Calculated properties

TiAg (Pmma, #51)
functional: MS2
density of states N(E) averaged over approximately EF ± 0.4 eV: 0.808 states/eV per atom
spin polarisation in the vicinity of the Fermi level: 11.70 %
largest on-site spin moment: 1.021 μ_B

Ti2Cu3 (I4/mmm, #139)
functional: HSEsol
total magnetic moment per atom: 0.30 μ_B/atom

scheelite-type ZrGeO4
functional: DFT-LDA
calculated energy gap: 3.85 eV

Sr2SbBr (R-3m, #166)
functional: HSE
calculated energy gap: 1.65 eV

ordered Cr3Sn0.5Ge0.5 (P-3m1, #164), superlattice with a 2 + 2 repeat
functional: PET-OMat-S (machine-learned potential)
mean atomic volume: 13.3 Å^3/atom

LaScAl2O6 (P4/mmm, #123), superlattice with a 1 + 1 repeat
functional: r²SCAN
me*: 0.83 m_0

rock-salt PbSe (Fm-3m)
functional: GGA-PBEsol
bulk modulus K: 54 GPa
measured: bulk modulus 54 GPa (cubic, from single-crystal elastic constants)

ZrTaCo (Fmmm)
functional: EAM (force field)
mean atomic volume: 16.9 Å^3/atom

TiMoCu (P4/nmm, #129)
functional: GGA-PBEsol
density of states N(E) averaged over approximately EF ± 0.4 eV: 0.574 states/eV per atom

ordered Hf0.5Zr0.5Nb2N (P4mm, #99), superlattice with a 1 + 1 repeat
functional: r²SCAN+SOC
calculated energy gap: 0.00 eV

NiPdSi (P4/nmm, #129)
functional: HSE
ΔEf: -0.77 eV per atom

AgGa3AsPSe2 (Pm, #6), superlattice with a 2 + 2 repeat
functional: HLE16
remark: doubtful
reciprocal of the direction-averaged inverse hole effective mass: 0.374 m_0